DFT results

orthorhombic Cs2Te3 (Cmc21), [100], [010] shear strain component = +0.75% by r²SCAN -> mean distance to the nearest neighbour 3.222 Å, shortest distance from Cs to its first shell of neighbours 3.841 Å, longest distance from Cs to its first shell of neighbours 4.155 Å